Calculated properties

According to r2SCAN, Co substituting for Ru in RuIr3 (I4/mmm) (1 in 8) (remark: doubtful) has a ΔE_sub of 0.14 eV.

According to r2SCAN, TiInNi2O6 (R3, rhombohedral) has a volume per atom of 10.4 Å³ per atom.

At the PET-OMAD-S (machine-learned potential) level, SrZn2Al5 (Immm, orthorhombic) shows an E_form of -0.14 eV atom⁻¹.

According to PET-MAD-S 1.6 (machine-learned potential), YAgAl (P-62m, hexagonal) has a bulk modulus B_0 of 75 GPa.